Calculated properties

TiTlSbO$_{6}$ (P312) by BSE on r2SCAN => X-ray linear dichroism (XLD) at the oxygen K edge 0.52 Mb, redshift of the first oxygen K-edge peak from the conduction band onset by the Bethe-Salpeter equation -0.1 eV
Ba$_{4}$CaCu$_{2}$O$_{9}$C (Pmm2) by BSE on r2SCAN => X-ray linear dichroism (XLD) at the oxygen K edge 2.53 Mb, redshift of the first oxygen K-edge peak from the conduction band onset by the Bethe-Salpeter equation 2.0 eV
VMg$_{2}$BiO$_{6}$ (Cmcm) by BSE on r2SCAN => X-ray linear dichroism (XLD) at the oxygen K edge 1.34 Mb, redshift of the first oxygen K-edge peak from the conduction band onset by the Bethe-Salpeter equation 0.8 eV
MgSeO4 (Cmcm) by BSE on r2SCAN => X-ray linear dichroism (XLD) at the oxygen K edge 7.07 Mb, redshift of the first oxygen K-edge peak from the conduction band onset by the Bethe-Salpeter equation 3.2 eV
alpha-Bi$_{2}$O$_{3}$ by BSE on r2SCAN => X-ray linear dichroism (XLD) at the oxygen K edge 2.37 Mb, redshift of the first oxygen K-edge peak from the conduction band onset by the Bethe-Salpeter equation 0.0 eV
Nb$_{2}$Ca$_{3}$O$_{8}$ (C2/m) by BSE on r2SCAN => X-ray linear dichroism (XLD) at the oxygen K edge 2.27 Mb, redshift of the first oxygen K-edge peak from the conduction band onset by the Bethe-Salpeter equation 2.0 eV
Sc$_{2}$Si$_{2}$O$_{7}$ (P2$_{1}$/c) by BSE on r2SCAN => X-ray linear dichroism (XLD) at the oxygen K edge 1.108 Mb, redshift of the first oxygen K-edge peak from the conduction band onset by the Bethe-Salpeter equation 2.0 eV
CuLiO (I4/mmm) by BSE on r2SCAN => X-ray linear dichroism (XLD) at the oxygen K edge 1.37 Mb, redshift of the first oxygen K-edge peak from the conduction band onset by the Bethe-Salpeter equation 0.3 eV
Ruddlesden–Popper Ti$_{2}$Nd$_{2}$O$_{5}$S$_{2}$ by BSE on r2SCAN => X-ray linear dichroism (XLD) at the oxygen K edge 0.467 Mb, redshift of the first oxygen K-edge peak from the conduction band onset by the Bethe-Salpeter equation 0.4 eV
orthorhombic Ba$_{2}$SiO$_{4}$ (Pnma) by BSE on r2SCAN => X-ray linear dichroism (XLD) at the oxygen K edge 1.71 Mb, redshift of the first oxygen K-edge peak from the conduction band onset by the Bethe-Salpeter equation 0.7 eV
Ti$_{2}$ThO$_{6}$ (C2/m) by BSE on r2SCAN => X-ray linear dichroism (XLD) at the oxygen K edge 2.85 Mb, redshift of the first oxygen K-edge peak from the conduction band onset by the Bethe-Salpeter equation 1.3 eV
TiTl$_{2}$O$_{3}$ (Pnma) by BSE on r2SCAN => X-ray linear dichroism (XLD) at the oxygen K edge 3.05 Mb, redshift of the first oxygen K-edge peak from the conduction band onset by the Bethe-Salpeter equation 0.0 eV